First-principles data

Task: estimate the r2SCAN+D3(BJ) result for Hf2S5SeTi in Cm, No. 8 (remark: doubtful).
Answer: conduction-band effective mass 0.82 m_0

Q: What does r2SCAN+D3(BJ) give for CN4Si3 in Pm, No. 6?
A: The conduction-band effective mass is 0.52 m_0.

Task: estimate the HISS result for In2N4ScY in P4mm, No. 99.
Answer: conduction-band effective mass 0.36 m_0

Task: estimate the HISS result for CuAu-ordered AgInSe2 in P-4m2, No. 115.
Answer: conduction-band effective mass 0.12 m_0

Q: What does DFT-r2SCAN give for BeCd3SeTe3 in R3m, No. 160?
A: The conduction-band effective mass is 0.14 m_0.

Task: estimate the DFT-PBEsol result for GaPOSe3 in P1.
Answer: conduction-band effective mass 0.92 m_0

Q: What does DFT-PBEsol give for CsKNa2Te2 in P4mm, No. 99?
A: The conduction-band effective mass is 0.23 m_0.

Q: What does HLE17 give for C3In2N6 in C2/m, No. 12?
A: The conduction-band effective mass is 0.63 m_0.

Q: What does DFT-PBEsol give for Cd3Pb2STe4 in R3m, No. 160?
A: The conduction-band effective mass is 0.18 m_0.

Task: estimate the DFT (LDA) result for GeO4Zr in I41md, No. 109.
Answer: conduction-band effective mass 0.38 m_0

Task: estimate the rVV10 result for CaCl4In2 in C2/m, No. 12.
Answer: conduction-band effective mass 0.66 m_0

Task: estimate the DFT-r2SCAN result for In2Al3As3Sb2 in Imm2.
Answer: conduction-band effective mass 0.09 m_0

Q: What does DFT-r2SCAN give for Cs2BaCl2Br2 in I4/mmm?
A: The conduction-band effective mass is 0.43 m_0.

Task: estimate the DFT-r2SCAN result for Li2HgSe in Fm-3m.
Answer: conduction-band effective mass 0.13 m_0

Task: estimate the DFT (LDA) result for Li2AgAuSnS4 in I222.
Answer: conduction-band effective mass 0.21 m_0

Task: estimate the DFT-r2SCAN result for Cs2TlInO4 in P2/m.
Answer: conduction-band effective mass 0.32 m_0

Task: estimate the HLE17 result for Al2CaSe4 in I422, No. 97.
Answer: conduction-band effective mass 0.51 m_0

Q: What does DFT-PBEsol give for Cs2F4KTl in Cm, No. 8?
A: The conduction-band effective mass is 0.74 m_0.

Task: estimate the DFT-r2SCAN result for Mg2Pb2S3Se in R-3m, No. 166.
Answer: conduction-band effective mass 0.38 m_0

Q: What does HISS give for CaZnO2 in P3121?
A: The conduction-band effective mass is 0.42 m_0.

Q: What does optB88-vdW give for KZnSH in R-3m?
A: The conduction-band effective mass is 0.25 m_0.

Q: What does DFT-r2SCAN give for CrCu2GaO4 in C2/m, No. 12?
A: The conduction-band effective mass is 0.60 m_0.

Task: estimate the DFT-HSE06 result for B2Ga2P3Sb in R3m, No. 160 (remark: doubtful).
Answer: conduction-band effective mass 0.34 m_0

Task: estimate the AK13 result for K4Li2Na2SeTe3 in Fmm2, No. 42.
Answer: conduction-band effective mass 0.68 m_0

Task: estimate the r2SCAN+D3(BJ)-ATM result for GeH3K in P21/m, No. 11.
Answer: conduction-band effective mass 0.63 m_0

Q: What does optB86b-vdW give for CaAgInSe3 in Cm?
A: The conduction-band effective mass is 0.14 m_0.

Q: What does SCAN+rVV10 give for F6HgSi in R-3, No. 148?
A: The conduction-band effective mass is 0.65 m_0.

Q: What does DFT-r2SCAN give for Cl2F4HfRb2 in C2/m, No. 12 (remark: doubtful: two programs disagree under PBEsol)?
A: The conduction-band effective mass is 3.92 m_0.

Q: What does DFT-PBEsol give for PRbZn in P63/mmc, No. 194?
A: The conduction-band effective mass is 0.14 m_0.

Task: estimate the DFT (LDA) result for Br4K3Tl in Pm-3m, No. 221.
Answer: conduction-band effective mass 0.33 m_0

Task: estimate the DFT-HSE06 result for Mg2S2Te3Zn3 in R3m, No. 160.
Answer: conduction-band effective mass 0.22 m_0

Task: estimate the TASK result for BaYO2Cl in P4mm.
Answer: conduction-band effective mass 0.74 m_0